DFT results

## tetragonal RhAl$_3$ (space group P4$_2$/mnm), neutral rhodium-on-aluminum antisite defect ($\mathrm{Rh_{Al}}$) (8-fold site), 32-site supercell
DFT (r2SCAN) results
average outward displacement of the defect's nearest neighbors: -0.116 Å
largest displacement of a host atom: 0.886 Å

## orthorhombic NbRu$_6$Al$_5$(001) surface (space group Immm), 12.7 Å thick film
MACE-MPA-0 (machine-learned potential) results
surface energy: 2.19 J/m^2

## Pt4S2Se3Te3 (space group Cm), sheet, 1 layer
DFT (LDA) results
remark: doubtful
IP: 4.46 eV

## orthorhombic Hf$_2$TiSiO$_8$ (space group Cmm2), neutral vacant oxygen site ($\mathrm{Va_{O}}$) (site 2 of 4), 24-site supercell
DFT (r2SCAN) results
average outward displacement of the defect's nearest neighbors: 0.035 Å
largest displacement of a host atom: 0.255 Å

## monoclinic Pb$_5$Sn$_3$SeTe$_7$ (space group Cm), neutral vacant lead site ($\mathrm{Va_{Pb}}$) (site 2 of 5), 48-atom supercell, referenced to the pure elements
hybrid DFT (HSE06) results
remark: doubtful: it includes the strain energy of another functional's geometry
ΔE$_f$: 1.68 eV

## trigonal Cs$_2$PuCl$_6$ (space group P$\bar{3}$m1)
DFT (PBEsol) results
lattice parameter a: 7.371 Å
c-axis lattice parameter: 6.029 Å
expt.: a = 7.44, c = 6.04 Å (J1_13 type)

## Cs4Bi2O5 (space group Cm)
hybrid DFT (HSE06) results
average distance between Bi and its 3 nearest neighbours: 2.050 Å

## tetragonal LaZn$_3$Si (space group I4mm), neutral vacant zinc site ($\mathrm{Va_{Zn}}$) (4-fold site), 25-site supercell
DFT (r2SCAN) results
average outward displacement of the defect's nearest neighbors: 0.001 Å
largest displacement of a host atom: 0.112 Å

## monoclinic AuIn$_8$Bi$_2$(100) surface (space group C2/m), 8.5 Å thick film
hybrid DFT (HSE06) results
computed bandgap: 0.00 eV

## trigonal CoNiCu$_4$(11$\bar{2}$0) surface (space group P3m1), 5.0 Å thick film
hybrid DFT (HSE06) results
E$_{vac}$ − E$_F$: 4.28 eV

## Ga5Al3Se4S4 (space group P3m1)
GW (G0W0@r²SCAN) results
computed largest gap near E$_F$: 1.927 eV
computed HOMO-LUMO energy gap ΔE$_{HL}$: 1.927 eV

## trigonal CdZn$_5$SSe$_5$ (space group P3m1), neutral vacant zinc site ($\mathrm{Va_{Zn}}$) (site 5 of 5), 36-atom supercell, referenced to the pure elements
DFT (r2SCAN) results
ΔE$_f$: 3.97 eV

## Co2SnGe (space group P21/c), (001) surface, 8.1 Å film
HISS results
computed bandgap: 0.00 eV

## trigonal MoVTe$_4$ (space group P$\bar{3}$m1), antimony-for-vanadium substitution ($\mathrm{Sb_{V}}$), on 1 of 6 sublattice sites
rVV10 results
remark: doubtful: the moment doesn't fit the electron count, so bands are partly filled on this k-mesh
M$_{tot}$ per cell: 5.625 Bohr magnetons
largest single-site spin moment (m$_{max}$): 1.380 Bohr magnetons

## MgLa2Pt2Al3 (space group Cm)
DFT (PBEsol) results
remark: without LO-TO splitting
highest Γ-point phonon frequency: 317 cm-1

## monoclinic TaNb$_3$Cr$_4$B$_8$ (space group Cm)
DFT (r2SCAN) results
formation energy: -0.54 eV atom⁻¹

## rhombohedral IrPd$_3$Al$_4$ (space group R3), neutral vacant aluminum site ($\mathrm{Va_{Al}}$) (next to 6 Al, 1 Ir and 6 Pd), 32-atom supercell, referenced to the pure elements
DFT (PBEsol) results
ΔE$_f$: 2.84 eV

## orthorhombic Ge$_3$Si$_3$C$_4$ (space group Imm2), phosphorus-for-germanium substitution ($\mathrm{P_{Ge}}$) (site 1 of 3), on 1 of 15 sublattice sites
PET-OMat-S (machine-learned potential) results
substitution energy E$_{sub}$: 0.74 eV

## BaAu6Si8 (space group R-3), neutral Si interstitial, 30-atom cell, from the pure elements
DFT (r2SCAN) results
ΔE$_f$: 1.72 eV

## rhombohedral La$_2$Y$_3$(10$\bar{1}$1) surface (space group R$\bar{3}$m), 9.3 Å thick film
DFT (PBEsol) results
surface energy: 1.11 J/m^2

## Cs$_2$MoOF$_5$, thin (100)-oriented layer, film thickness ~10 Å, {110}-oriented with respect to the parent cubic axes, Br in place of the outermost F
SOGGA results
net magnetic moment μ: 0.11 μB per atom

## YBiO3 (space group R-3), (10-11) surface, 9.8 Å film
DFT (PBEsol) results
IP: 5.53 eV

## orthorhombic TaCuGaAl (space group Pmmm), neutral vacant tantalum site ($\mathrm{Va_{Ta}}$), 32-site supercell
r²SCAN+SOC results
average DOS within approximately ±0.4 eV of the Fermi level: 0.271 states/eV per atom

## monoclinic K$_3$BP$_2$(110) surface (space group C2/c), 6.2 Å thick film
HISS results
computed bandgap: 2.01 eV